Computed values

With r²SCAN, we obtain for AlBe₁₆Zr₂ in R3m a ρ of 3.15 g cm⁻³, an energy of cohesion of 4.22 eV/atom and a total DOS at the Fermi energy of 0.132 per eV per atom. Calculations on Ga₂Zr₆Sc₃Ge₆Te in Pnma with r²SCAN+rVV10 yield an elongation ratio of the Wulff shape of 1.17, a flatness of the crystal's equilibrium form of 1.82, a Wulff area fraction of the main facet family of 44 %, a mean surface energy of the equilibrium morphology of 1.21 J/m2, a formation energy of a 5-nanometer particle of -0.668 eV/atom and a sphericity of the equilibrium crystal shape of 0.83. With r²SCAN, we obtain for Ru₈Ta₁₀Ba in P4/mmm a net spin moment of 0.00 μB/atom. Calculations on Re₂Ta₄KSb₄ in P4/mmm with r²SCAN+rVV10 yield a net spin moment of 0.00 μB/atom. Calculations on N(O) in SnGeO₃ in R-3 with the study of a defect (r²SCAN+rVV10, against HSE06's band edges, with one trapped carrier's self-interaction removed) yield a ΔHf of the defect at EF = E_VBM + Eg/2 in its most favorable growth limit of 1.45 eV. Calculations on Cu2SiS3 in Imm2 with r²SCAN yield a bulk modulus B0 of 89 GPa. With r²SCAN+rVV10, we obtain for ordered Mg₀.₈Cd₀.₂Te in P2₁ a net spin moment of 0.00 μB/atom. With r²SCAN, we obtain for Cr₄C₃N in Fmm2 a ρ of 6.62 g cm⁻³, a decomposition energy ΔEd (compound minus competing phases) of 112 meV per atom, an energy of cohesion of 5.30 eV/atom and a total DOS at the Fermi energy of 0.28 per eV per atom. With PBEsol against the same mixture relaxed again, we obtain for Ta₈Ba₇O₂₄ in Pm-3m (compare: mixture) a PBEsol energy relative to the mixture of competing phases of -9 meV per atom. Calculations on ScLuSr₃O₆(10-1) in C2 with r²SCAN yield an E_vac − E_VBM of 3.85 eV. Calculations on PmCd2F7 in I4/m with r²SCAN+rVV10 (remark: 4f moments left out) yield a net spin moment of 0.00 μB/atom. With r²SCAN+rVV10, we obtain for the (010) surface of (NH4)2Mo7S14·2NH3 in Pm a surface energy of 0.31 J/m2.